Simulation summary

crystal	space group	system	theory	result
NiCrF$_{6}$	#148	-	PBEsol+SOC	magnetization M 0.00 μ_B/atom
SrMgAl4	P6/mmm	+1% uniaxial strain along [11-20]	vdW-DF-cx	density of states N(E) averaged over approximately E$_{F}$ ± 0.2 eV 0.495 states/eV per atom
AgZn2InS4	I-42m	-	r²SCAN	lowest optical phonon frequency at Γ (imaginary shown as negative) 55.61 cm-1; c-axis component of the lattice thermal conductivity tensor at room temperature 3.849 W/(m·K)
CaMgS$_{2}$	#166	-	r2SCAN-L	average volume per atom 19.9 Å³ per atom